Simulation summary

r²SCAN run on Zr2NbSe6, As substituting for Se (next to 1 Nb and 2 Zr) in a sheet, 1 in 18 finished: substitutional energy = 1.33 eV
PBEsol run on SiGeO4 in C2 (remark: doubtful) finished: directionally averaged hole effective mass (harmonic mean) = 3.865 mₑ
r²SCAN run on Ti3Nb2C2N3 in I4/mmm, (001) surface, 10.8 Å film finished: surface energy σ = 1.99 J/m2
HSE06 run on PbO2, thin (010)-oriented layer, thickness of about 15 Å, with substitution of the outermost O by Se finished: calculated band gap Eg = 0.00 eV